{"compound": "Li2VO3", "space_group": "R-3c, no. 167", "method": "r2SCAN", "formation enthalpy [eV per atom]": -2.41}
{"compound": "V2WRu", "space_group": "Fm-3m", "method": "r2SCAN", "formation enthalpy [eV per atom]": -0.24}
{"compound": "CsPO3", "space_group": "C2221", "method": "r2SCAN", "formation enthalpy [eV per atom]": -2.43, "measured": "CsPO3 (phase not stated): formation enthalpy = -296.7 kcal/mol (298 K)"}
{"compound": "NaSmB4O8", "space_group": "P21212, no. 18", "method": "r2SCAN+rVV10", "formation enthalpy [eV per atom]": -2.83}
{"compound": "MgAl6P6Te", "space_group": "P63, no. 173", "method": "r2SCAN", "formation enthalpy [eV per atom]": -0.72}
{"compound": "RbMnCl4", "space_group": "P21/c, no. 14", "method": "r2SCAN+U+rVV10", "formation enthalpy [eV per atom]": -1.61}
{"compound": "NaZnAs", "space_group": "P63/mmc, no. 194", "method": "r2SCAN", "formation enthalpy [eV per atom]": -0.54}
{"compound": "La6Ni6P17", "space_group": "I-43m, no. 217", "method": "r2SCAN", "formation enthalpy [eV per atom]": -1.04}
{"compound": "Mn(OH)3·H2O", "space_group": "Pc, no. 7", "method": "r2SCAN+rVV10", "formation enthalpy [eV per atom]": -1.30}
{"compound": "MnFeSe2", "space_group": "P42/nmc, no. 137", "method": "r2SCAN+rVV10", "formation enthalpy [eV per atom]": -0.56}
{"compound": "LiYPt2", "space_group": "Fm-3m, no. 225", "method": "r2SCAN", "formation enthalpy [eV per atom]": -0.93}
{"compound": "Ba2CuBS4", "space_group": "Fddd, no. 70", "method": "PBE", "formation enthalpy [eV per atom]": -1.21}
{"compound": "K3OCl", "space_group": "Pm-3m", "method": "r2SCAN", "formation enthalpy [eV per atom]": -1.56}
{"compound": "Ba(OH)2", "space_group": "Cc, no. 9", "method": "r2SCAN", "formation enthalpy [eV per atom]": -1.92, "measured": "Ba(OH)2 (phase not stated): formation enthalpy = -945 kJ/mol (298 K)"}
{"compound": "Ta8TeBr", "space_group": "Amm2, no. 38", "method": "r2SCAN+rVV10", "formation enthalpy [eV per atom]": -0.14}
{"compound": "EuMg2", "space_group": "P6/mmm, no. 191", "method": "PBE", "formation enthalpy [eV per atom]": -0.08}